cubic barium zirconate (100) with a monoclinic hafnium tritelluride (001) overlayer by r2SCAN+rVV10 with HSE06 band edges (remark: this method failed a lab check: a barrier's change between two metals on one substrate) → electron barrier height 3.22 eV, hole barrier height 1.46 eV
silica (100) (P4₁2₁2) with a hexagonal LiPd (101̄0) overlayer by r2SCAN+rVV10 with HSE06 band edges (remark: this method failed a lab check: a barrier's change between two metals on one substrate) → electron barrier height 3.02 eV, hole barrier height 4.53 eV
Fm-3m KI(100) on I-42d CuAlS2(103) by r2SCAN+rVV10 with HSE06 band edges → valence-band edge of KI above that of CuAlS₂ -1.15 eV, conduction-band edge of KI above that of CuAlS₂ 0.43 eV
Hf_Ga substitutional defect at the interface between Au(001) and β-Ga₂O₃(100), sheet concentration of 2.83×10¹⁴ atoms/cm² by DFT-r2SCAN (remark: the Fermi level reaches a band edge; a lone dopant may differ; an idealized interface; this method failed its lab check on Si and Ge) → Schottky barrier height for electrons, φBn 0.01 eV, hole Schottky barrier height 3.02 eV